Simulation summary

crystal, space group, case, measured, method, remark, m_e* [m0]
LaYO3, Imma, "+2% biaxial strain in the (100) plane, other dimensions held", -, HSE06, -, 0.62
3R-copper indium oxide, -, +1.5% shear strain between [1-100] and [11-20], -, HISS, -, 0.48
cubic CuGaC4N4, P-43m, -, -, r2SCAN, -, 2.24
tetragonal Cs4TaNb3N8, P-4, -, -, LAK, -, 0.45
A-lanthanum oxide, -, +2% uniaxial strain along [11-20], -, BLYP, doubtful, 1.45
hexagonal SrNiO3, P63/mmc, at 9 GPa, -, r²SCAN+rVV10, -, 1.20
trigonal LaHfBiO6, P312, -, -, LDA, -, 0.54
orthorhombic Ba3Ti2O7, Imm2, -1% biaxial strain in the (010) plane, -, r2SCAN, -, 0.74
rutile SnO2, P42/mnm, -0.75% biaxial strain in the (100) plane, unstrained SnO2 (P42/mnm): electron mass 0.3 m_e (density-of-states), TASK, -, 0.26
orthorhombic Cs3H2F, Cmcm, -, -, WC, -, 0.54
monoclinic C7H3F2As, P21/m, at 4 GPa, -, LDA, -, 1.79
orthorhombic ScTa3O9, Pnma, -, -, PBEsol, -, 1.09
zinc blende cadmium sulfide, F-43m, -, CdS (phase not stated): electron mass 0.21 m_e (weighted average over directions), SCAN, -, 0.15
SrCu2O4, I41/a, -, -, r2SCAN, -, 5.91
rhombohedral B7Bi3As2Sb2, R3m, -, -, TASK, -, 0.17
monoclinic BaSiAs2O8, C2/m, -, -, mBJ, -, 0.62